At the r2SCAN meta-GGA level, Pd₁₂Ga₃Sb (P4/mmm) shows an average volume of palladium atoms by Bader partitioning of 15.7 Å3, an average volume of gallium atoms by Bader partitioning of 12.1 Å3 and an average volume of antimony atoms by Bader partitioning of 16.6 Å3.

According to r2SCAN meta-GGA, BaCa2LaAu (P4/mmm) has an average volume per atom of 41.6 Å3/atom.